Calculated properties

| Crystal | Space group | Functional | Mixing energy relative to USbBi and USbAs in the P4/nmm structure [meV/atom] |
|---|---|---|---|
| U2Sb2BiAs | P-4m2 | PET-OMat-S (machine-learned potential) | 10.94 |